Simulation summary

The band of the Si-O stretch of OH bonded to Si (mixed with the motion of the slab's own bonds; the higher in wavenumber of 2 such; one mode per cell) at the reacting site after the step Mg-O-H* + HfCl4 → Mg-O-HfCl3* + HCl (earlier: MgCp2 binds at O-H and loses Cp as CpH, then H2O replaces the grafted group's Cp with OH, releasing CpH) on SiO<sub>2</sub>(101) (α-cristobalite, 4.9 single silanols/nm²) (1.6 nm² cell) was studied in r2SCAN+rVV10 (remark: the product may have lower forms), where its mean length of the bonds involved in the stretch equals 1.615 Å, its Cartesian IFC between the bonded atoms in the bond direction equals 28.9 eV/Å² and its assigned motion's contribution to the vibrational band equals 71 %.

The band of the symmetric Ti-Cl stretch of Cl bonded to Rh and Ti (mixed with the Rh-Cl stretch of Cl bonded to Rh and Ti; one mode per cell) at the reacting site after the step TiCl4 → TiCl3* + Cl* on uncovered (111) face of rhodium (1.0 nm² cell) was studied in DFT (PBEsol) (remark: the product may have lower forms), where its mean length of the bonds involved in the stretch equals 2.302 Å.

Within rev-vdW-DF2, the band of the symmetric Si-O stretch of O bonded to C and Si (mixed with the O-C stretch of CH2 bonded to C and O; Ga-O stretch of O bonded to Ga and Si; one mode per cell) at the reacting site after the step O-H* + Si(OEt)4 → O-Si(OEt)3* + EtOH on amorphous InGaZnO4 with 6.9 OH per nm² (1.2 nm² cell) (remark: one small patch, and a learned potential made the glass; the product may have lower forms) is found to have a mean length of the bonds involved in the stretch of 1.650 Å.

The band of the Hf-N stretch of NH bonded to three Hf (mixed with the antisymmetric Hf-O stretch of O bonded to three Hf; skeletal bend at Hf bonded to N and five O; the lower in wavenumber of 2 such; one mode per cell) at the reacting site after the step N-H* + HfCl4 → N-HfCl3* + HCl on aminated m-HfO<sub>2</sub>(001) carrying 3.8 μ2-NH<sub>2</sub> and 3.8 μ2-OH per nm² (1.1 nm² cell) was studied in r2SCAN+rVV10 (remark: the product may have lower forms), where its mean length of the bonds involved in the stretch equals 2.067 Å and its Cartesian IFC between the bonded atoms in the bond direction equals 11.6 eV/Å².

The band of the Ge-H stretch of GeH2 bonded to Ge (mixed with the antisymmetric Ge-H stretch of GeH2 bonded to two Ge; the higher in wavenumber of 2 such; one mode per cell) at the reacting site after the step Ge2H6(g) → Ge2H5* + H* (at the two atoms of one dimer (bare Si and bare Ge)) on clean, 2×1-reconstructed (001) face of silicon (2.4 nm² cell) was studied in rev-vdW-DF2 (remark: the product may have lower forms), where its mean length of the bonds involved in the stretch equals 1.545 Å.

The band of the S-H stretch of hydrogen-bonded SH2 bonded to Zn (one mode per cell) at the reacting site after the step S-H* + HfCl4 → S-HfCl3* + HCl on H<sub>2</sub>S-covered zinc-blende ZnS(110) (one molecule per topmost Zn, degree of dissociation into SH and H equal to 1/3) (1.2 nm² cell) was studied in rev-vdW-DF2 (remark: the product may have lower forms), where its mean length of the bonds involved in the stretch equals 1.396 Å.

Within r2SCAN+rVV10, the band of the antisymmetric Hf-N stretch of NH2 bonded to Hf (2 modes per cell) at the reacting site before the step N-H* + N-Hf(NH2)3* → (N)2Hf(NH2)2* + NH3 (earlier: HfCl4 binds at N-H and loses Cl as HCl, then NH3 replaces the grafted group's Cl with NH2, releasing HCl (three times)) on (0001) surface of β-Si<sub>3</sub>N<sub>4</sub> bearing 6.0 NH<sub>2</sub> and 6.0 NH per square nanometer (1.5 nm² cell) is found to have a mean length of the bonds involved in the stretch of 2.103 Å and a Cartesian IFC between the bonded atoms in the bond direction of 12.9 eV/Å².

Within DFT (PBEsol), the band of the Mo-Cl stretch of Cl bonded to Mo (3 modes per cell) at the reacting site after the step O-H* + MoCl5 → O-MoCl4* + HCl on hydroxylated α-Al2O3(0001), with 15.3 bridging OH per nm² (1.4 nm² cell) (remark: the product may have lower forms) is found to have a mean length of the bonds involved in the stretch of 2.323 Å.

The band of the antisymmetric C-H stretch of CH3 bonded to N (the lower in wavenumber of 2 such; one mode per cell) at the reacting site after the step SiMe3(NMe2) → SiMe3* + NMe2* on pristine m-ZrO<sub>2</sub>(-111) surface (1.3 nm² cell) was studied in rev-vdW-DF2 (remark: the product may have lower forms), where its mean length of the bonds involved in the stretch equals 1.108 Å.

The band of the C-C stretch of CH3 bonded to C (mixed with the symmetric N-C stretch of CH bonded to two C and N; the 3rd highest in wavenumber of 3 such; one mode per cell) at the reacting site after the step SiH3(NiPr2) → SiH3* + NiPr2* on uncovered (110) face of molybdenum (1.1 nm² cell) was studied in DFT (PBEsol) (remark: the product may have lower forms), where its mean length of the bonds involved in the stretch equals 1.523 Å.

The band of the symmetric C-H stretch of CH3 bonded to C (2 modes per cell) at the reacting site after the step ZnEt* → Zn* + Et* (earlier: ZnEt2 dissociates at its bond to Et) on uncovered (0001) face of ruthenium (1.0 nm² cell) was studied in DFT (PBEsol) (remark: the product may have lower forms), where its mean length of the bonds involved in the stretch equals 1.106 Å.

The band of the antisymmetric N-C stretch of CH3 bonded to N (mixed with the rock of CH3 bonded to N; the lower in wavenumber of 2 such; 3 modes per cell) at the reacting site after the step Hf(NMe2)4 → Hf(NMe2)3* + NMe2* on bare GaN(10-10) (1.0 nm² cell) was studied in rev-vdW-DF2 (remark: the product may have lower forms), where its mean length of the bonds involved in the stretch equals 1.476 Å.

The band of the Ir-O stretch of O bonded to Ir and Mo (2 modes per cell) at the reacting site after the step MoO2Cl2 → MoO2Cl* + Cl* on uncovered (111) face of iridium (1.0 nm² cell) was studied in DFT (PBEsol) (remark: the product may have lower forms), where its mean length of the bonds involved in the stretch equals 2.098 Å.

Within rev-vdW-DF2, the band of the symmetric N-C stretch of CH3 bonded to N (one mode per cell) at the reacting site after the step SiMe3(NMe2) → SiMe3* + NMe2* on bare Cu(111) (0.9 nm² cell) (remark: the product may have lower forms) is found to have a mean length of the bonds involved in the stretch of 1.469 Å.

The band of the antisymmetric Mo-O stretch of O bonded to Mo (one mode per cell) at the reacting site after the step O-H* + MoO2Cl2 → O-MoO2Cl* + HCl on GaAs(110), with one OH on each top Ga and one H on each top As (1.4 nm² cell) was studied in DFT (PBEsol) (remark: the product may have lower forms), where its mean length of the bonds involved in the stretch equals 1.709 Å.

Within r2SCAN+rVV10, the band of the Ge-H stretch of GeH bonded to three Ge (4 modes per cell) at the reacting site after the step S-H* + HfCl4 → S-HfCl3* + HCl on germanium (100)-(2×1) surface with one SH group and one hydrogen atom per dimer and the groups lined up on one side of the row (1.3 nm² cell) (remark: the product may have lower forms) is found to have a mean length of the bonds involved in the stretch of 1.533 Å and a Cartesian IFC between the bonded atoms in the bond direction of 15.8 eV/Å².